{"compound": "an O vacancy near the interface of SiO2 on Si0.5Ge0.5(001) strained to Si", "system": "0.3 Å into the Si0.5Ge0.5 from interface 1, at a site bonded to 2 Si", "method": "TASK", "remark": "one site in one model; shallow levels aren't counted", "charge state stable throughout the band gap of Si0.5Ge0.5 [e]": 0.00}
{"compound": "a Si dangling bond (backed by one Ge, one O and one Si) with added Cl near the interface of HfO2/SiO2 on Si0.5Ge0.5(001) strained to Si", "system": "0.6 Å into the Si0.5Ge0.5 from interface 1, the upper (001) face of Si0.5Ge0.5 against SiO2", "method": "HISS", "remark": "one site in one model; shallow levels aren't counted; a lower structure may be missing", "charge state stable throughout the band gap of Si0.5Ge0.5 [e]": 0.00}